DFT results

Crystal & Symmetry & Functional & Formation energy [eV per atom] & experiment \\
\hline
chalcopyrite copper indium telluride & - & r2SCAN meta-GGA & -0.37 & formation enthalpy = -107.1 kJ/mol \\
KBiSe$_2$ & R-3m, No. 166 & r2SCAN meta-GGA & -0.92 & - \\
zinc thioaluminate & I-4, No. 82 & r²SCAN+rVV10 & -1.20 & - \\
Zr$_4$TaGe$_4$ & P4$_1$, No. 76 & r2SCAN meta-GGA & -0.84 & - \\
Li$_5$SbO$_5$ & C2/m, No. 12 & r2SCAN meta-GGA & -2.04 & - \\
magnesium indium telluride & R-3m, No. 166 & rev-vdW-DF2 & -0.44 & - \\
KNaTeO3 & P-3 & r2SCAN meta-GGA & -1.59 & - \\
Mg$_4$SiS$_6$ & Cc, No. 9 & r²SCAN+rVV10 & -1.42 & - \\